Calculated properties

We ran DFT (r2SCAN) on a Ga3Zn3Nb2(010) slab (space group Fmmm) and found that its surface energy is 1.4 J/m^2.